| Formula | Space group | Functional | V/N [Å^3/atom] |
|---|---|---|---|
| rhombohedral I2Lu2Pb | R-3m, No. 166 | r2SCAN+D3(BJ) | 33.8 |